Al-doped HfO2/SiO2 on Si(001), mean line of the regular O atoms inside the amorphous SiO2 on the channel's lower face in a stack | PBEsol on HSE06 geometries (remark: one small model of the interface) | atom-to-atom standard deviation σ of the O 1s chemical shift (initial state): 0.29 eV
amorphous InGaZnO4 of low density (5.24 g/cm³), 96 O atoms, defect-free, quenched sample 2 | r2SCAN (remark: not checked against measurements; a learned potential made the glass) | SD over atoms of the O 1s chemical shift (initial state): 0.33 eV | most negative deviation of the initial-state oxygen 1s binding energy from its mean: -0.81 eV | ΔBE_max(O 1s) (initial-state approximation, referenced to the site average): 0.97 eV